## bare TiN(100) versus amorphous SiO2 with 4.1 OH per nm², initial uptake of tricarbonyl(trimethylenemethane)ruthenium after the inhibitor methanethiol (100 Pa; a layer with a one-molecule gap in each cell wherever it stays), precursor at 10 Pa
transition-state theory on r2SCAN+rVV10 (no better than guessing on published processes) results
remark: this method missed its lab check on sticking probabilities; first steps on ideal surfaces, not a film's selectivity; one patch of a glass that a learned potential made; the reference surface relaxed to a lower form; the slab has a lower form; this approach missed its lab check on selectivity; uptake on TiN(100) is rough
log10 of the uptake rate ratio, TiN(100) versus SiO₂, 150 °C: -16.8